DFT results

At the r2SCAN meta-GGA level, RuAg3O3F3 (R3) shows a calculated bandgap of 0.00 eV.

According to r2SCAN+rVV10 shifted to the HSE06 gap, CsReCl4 (Ama2) has an a-axis refractive index at 589 nm of 1.63, a refractive index at 589 nm for light polarized along b of 1.67 and a refractive index along the c axis at 589 nm of 2.15.

At the r2SCAN+rVV10 level, UFeKSe3 (Cmcm) shows a μ_0M_s of 0.074 T and a DOS spin polarization at EF of -100 %.

According to r2SCAN with spin–orbit coupling, TlSO5H (P1) has a hole-band spin splitting of 9 meV, a valence-band spin-splitting strength αv of 0.06 eV Å and a spin-orbit-induced spin splitting in the conduction band of 0.00 meV.

According to r2SCAN meta-GGA, Mg15Si (P-6m2) has a reflectance at 450 nm of 88 %, a reflectance at 550 nm of 88 %, a reflectance at 633 nm of 87 % and a reflectance at 650 nm of 87 %.

According to r2SCAN meta-GGA, Pb3Zr5Ge (P63/mcm) has a Zr-4d N(EF) per eV per Zr atom of 0.83, a Pb-6s N(EF) per eV per Pb atom of 0.010, a Pb-6p N(EF) per eV per Pb atom of 0.12, a Ge-4s N(EF) per eV per Ge atom of 0.009 and a Ge-4p N(EF) per eV per Ge atom of 0.23.

At the r2SCAN meta-GGA level, GaCoSc4 (C2/c) shows a 4p-projected electron count per Ga site in the occupied bands of 2.9 and a gallium 4p band centre (filled states only, Fermi level at zero) of -1.86 eV.

At the r2SCAN meta-GGA level, In4AuIr (P4/mmm) shows an Im ε_inter at ħω = 3 eV of 18 and an Im ε_inter at ħω = 5 eV of 5.5.

According to r2SCAN+U, VMnMg14O16 (P4/mmm) has a mean net atomic charge of Mg from Bader analysis of 1.74 e, a mean net atomic charge of Mn from Bader analysis of 1.46 e, a mean net atomic charge of V from Bader analysis of 1.45 e and a mean net atomic charge of O from Bader analysis of -1.71 e.

According to r2SCAN+rVV10, AlHgKBr4 (Imma) has a heat of formation of -1.24 eV/atom.

At the r2SCAN meta-GGA level, Sn3MgBa3 (C2/m) shows a calculated bandgap of 0.00 eV.

At the r2SCAN meta-GGA level, Au4Ba (I4/mmm) shows an ε′(633 nm) of -6.1 and a dielectric loss factor ε″ at 633 nm wavelength of 11.

According to r2SCAN meta-GGA, ScCoGa3 (Pm-3m) has a Sc-3d N(EF) per eV per Sc atom of 0.39, a Co-3d N(EF) per eV per Co atom of 0.86, a Ga-4s N(EF) per eV per Ga atom of 0.044 and a Ga-4p N(EF) per eV per Ga atom of 0.14.

According to r2SCAN meta-GGA, Pt5Ba2Si4 (C2/m) has a 5p-projected electron count per Ba site in the occupied bands of 6.0, a barium 5p band centre (filled states only, Fermi level at zero) of -13.73 eV, a 5d-projected electron count per Pt site in the occupied bands of 9.1, a platinum 5d band centre (filled states only, Fermi level at zero) of -3.70 eV, a 3p-projected electron count per Si site in the occupied bands of 3.0 and a silicon 3p band centre (filled states only, Fermi level at zero) of -3.99 eV.

At the r2SCAN meta-GGA level, ordered LaCu2Ga0.5Al1.5 (P-4m2) shows a dNN(Cu–Al) of 2.48 Å, a dNN(Cu–Ga) of 2.51 Å and a dNN(La–Cu) of 3.28 Å.

According to r2SCAN+rVV10, C24H24N6O8S2Zn (P-1) has a mean Bader atomic volume of nitrogen of 13.6 Å3, a mean Bader atomic volume of hydrogen of 4.6 Å3, a mean Bader atomic volume of zinc of 9.2 Å3, a mean Bader atomic volume of carbon of 10.1 Å3, a mean Bader atomic volume of oxygen of 16.2 Å3 and a mean Bader atomic volume of sulfur of 5.1 Å3.